Calculated properties

When IrPSe in Pca21 is calculated with DD-r2SCANH with spin-orbit coupling, the calculated bandgap energy is 1.86 eV.